First-principles data

Dissolved Fe in ZrB2 (space group P6/mmm) (rich limits set by the pure elements or spontaneous vacancies, ignoring other compounds) was studied in PBEsol on r2SCAN geometries (remark: the same calculation in r2SCAN missed its lab check; may not be converged with the cell's size; this route is in doubt), where its activation energy for Zr-vacancy-mediated diffusion at equilibrium under Zr-rich conditions, referenced to the most stable site equals 12.28 eV and its Q (V_Zr mechanism, equilibrium, B-rich, from the most stable site) equals 7.22 eV.